DFT results

DFT (r2SCAN) run on NiPtTi2Ge2 in R3m finished: average volume per atom = 16 Å³/atom
r2SCAN+SOC run on Sr4CaZn in P4/mmm, -3.6% biaxial strain in the (001) plane, other dimensions held finished: DOS within ~0.2 eV of E_F = 1.107 states/eV per atom, strain energy = 13.89 meV atom⁻¹, average in-plane stress (σ_xx + σ_yy)/2 (tensile > 0) = -1.525 GPa
SOGGA11 run on Fe2CaB2 in I4/mmm finished: DOS within ~0.4 eV of E_F = 0.762 states/eV per atom, highest spin moment of any atom = 0.748 μB, E_MAE (easy axis > 0) = -0.004 meV atom⁻¹, magnetocrystalline anisotropy constant K (K > 0 for an easy axis) = -0.052 MJ/m³, orbital moment m_orb of the most strongly magnetic element = 0.017 μB
r2SCAN+D3(BJ) run on BiInSb2S3Te3 in Pm finished: calculated min. direct gap = 0.621 eV
DFT (PBEsol) run on lithium cyanide in Cc, at 0.5 GPa finished: calculated min. direct gap = 4.881 eV
r2SCAN0 run on AgLaO3 in Ama2 finished: calculated energy band gap = 3.7 eV
HSE06+D3(BJ) run on C8H6Se2 in P21/c (remark: without LO-TO splitting) finished: top zone-centre optical mode = 3261 cm⁻¹
hybrid DFT (HSE06) run on Ta2Ge in I4/mmm finished: bulk modulus K = 203 GPa
HSE06+D3 run on xenon in P63/mmc, at 1.5 GPa finished: average volume per atom = 51 Å³/atom
GAM run on Sn6AlGa2N3 in C2/m finished: DOS within ~0.4 eV of E_F = 0.329 states/eV per atom
PET-OMat-S (machine-learned potential) run on Au7PdNi in P-31m finished: lowest zone-centre optic mode frequency (negative when imaginary) = 26.26 cm⁻¹
DFT (r2SCAN) run on KBaSb in F-43m finished: ΔH_f = -1.0 eV atom⁻¹
HSE06+D3(BJ) run on C16H8Br8GaS4Se8 in C2/c, +0.5% uniaxial strain along [001] finished: calculated energy band gap = 0.0 eV
DFT-LDA run on Ge3Cl2Br4 in P-3m1 finished: median optical transition energy = 4.901 eV
SCAN+rVV10 run on Cu3Ag4Co in P3m1, +1.5% (10-10) biaxial strain finished: total magnetic moment per atom = 0.2 μB/atom
HSEsol run on Zr3Si5C8 in P3m1 finished: calculated energy band gap = 1.4 eV